According to rev-vdW-DF2, P_Se (next to 3 W) in S3SeTaW (P3m1) (substituted fraction x = 1/6) has an electronic density of states near the Fermi level (within about 0.4 eV) of 0.457 states/eV per atom.

According to r²SCAN+rVV10, Sn_i[0] in α-tin(II) oxide (P4/nmm) (supercell of 32 atoms) has an electronic density of states near the Fermi level (within about 0.4 eV) of 0.158 states/eV per atom.